Calculated properties

[PBEsol] AgGa3P2Se2 (P-4m2): elastic Debye temperature = 290.9 K
[HSE06] molybdenum vanadium sulfide (MoV2S6) (R-3, #148) (remark: doubtful: it includes the strain energy of another functional's geometry): energy of formation = -0.78 eV/atom
[SevenNet-0+D3(BJ) (machine-learned potential)] Cs2Cd2SSe2 (C2/m, #12), +1% biaxial strain parallel to (100) (remark: without LO-TO splitting): top optical phonon = 286 cm-1
[PBEsol] KRbLaBiSe4 (P2/m, #10): energy of formation = -1.28 eV/atom
[vdW-DF-cx] WZ indium phosphide: lowest optical phonon at the zone centre (negative if imaginary) = 43.19 cm⁻¹
[BLYP] sodium gold telluride (Na3AuTe2) (R-3c, #167) (remark: doubtful: it includes the strain energy of another functional's geometry): energy of formation = -0.90 eV/atom
[r2SCAN+D4] strontium beryllium nitride (Sr2BeN2) (I4/mmm, #139) (remark: without LO-TO splitting): top optical phonon = 1218 cm-1
[LDA] sodium thallium indium bromide (Na2TlInBr4) (P2/m, #10): calculated smallest direct gap = 2.392 eV
[PBEsol] Ti4SiCN2 (Pmm2, #25): bulk modulus = 144 GPa
[PET-OMat-S (machine-learned potential)] ordered ZnS0.5Te0.5 (P3m1, #156), -2.4% biaxial strain parallel to (11-20) (remark: without LO-TO splitting): top optical phonon = 323 cm-1
[LDA] Heusler FeCo2Sn: lowest optical phonon at the zone centre (negative if imaginary) = 178.0 cm⁻¹
[BEEF-vdW] BaZrP2O8 (P-3m1): energy of formation = -2.90 eV/atom
[HSE03] YB (Cmcm) (remark: without LO-TO splitting): top optical phonon = 939 cm-1
[AM05] Au2CdSnSeSTe2 (Cm, #8) (remark: doubtful: it includes the strain energy of another functional's geometry): energy of formation = -0.14 eV/atom
[MACE-MPA-0 (machine-learned potential)] yttrium scandium gallium nitride (Y3Sc2GaN6) (C2/m, #12): volume = 13.0 Å³/atom
[HSE12] Zr-Rh-Li compound ZrRh2Li (P4/mmm, #123), applied [110]–[001] shear of +2.4% (remark: without LO-TO splitting): top optical phonon = 454 cm-1
[r2SCAN+D3(BJ)] barium lanthanum copper selenide (BaLaCuSe3) (Cmcm, #63): volume = 27.5 Å³/atom
[r2SCAN+D3(BJ)] Ga3TeSe2 (Cm), +0.5% biaxial strain in the (001) plane: longest distance from Te to its first shell of neighbours = 2.655 Å, strain normal to the (001) plane = -0.148 %
[DSH] ordered In0.25Ga0.75Te0.75Se0.25 (P3m1, #156), -0.75% biaxial strain parallel to (0001): calculated band gap = 1.46 eV
[rigid-ion Morse (force field)] calcium zinc oxide (Ca2Zn3O5) (R-3m, #166): lowest optical phonon at the zone centre (negative if imaginary) = 82.46 cm⁻¹
[PBEsol] La-Pd-Sn compound LaPdSn (P-6m2, #187): volume = 24.2 Å³/atom
[PBEsol] CdHg2Zn2Se5 (R3m): energy of formation = -0.43 eV/atom
[PET-OMat-S (machine-learned potential)] hafnium tantalum carbide (Hf2TaC3) (P-3m1, #164): volume = 12.0 Å³/atom
[r2SCAN] Ca-Sc-Pt compound CaSc2Pt3 (P4/mmm, #123): density of states within about 0.2 eV of the Fermi level = 0.523 states/eV per atom, Drude plasma energy (mean over directions) = 6.386 eV, Drude plasma energy (in the basal plane) = 6.552 eV, Drude plasma energy (along c) = 6.040 eV, resistivity times mean free path, ρλ (mean over directions) = 9.706 10⁻¹⁶ Ω m², resistivity times mean free path, ρλ (in the basal plane) = 9.452 10⁻¹⁶ Ω m²